Computed values

Compound & System & Theory & Remark & ⁶⁷Zn quadrupole coupling C_Q (eQV_zz/h) [MHz] & Quadrupolar asymmetry parameter η_Q \\
\hline
InGaZnO4 (amorphous, quench rate = 3 K/ps) & Zn atom (bonded to 4 O; 2.27 Å from the defect) at interstitial H (charge -1; as H on metal; nearest metals In at 1.8 Å, Zn at 1.9 Å, Zn at 2.1 Å, Zn at 2.3 Å and In at 3.2 Å) & r²SCAN & such values missed their lab check; a learned potential made the glass; usually not the lowest form at this charge; includes a lasting rearrangement of the glass; the sign means little, as η is near 1 & -21.7 & 0.92 \\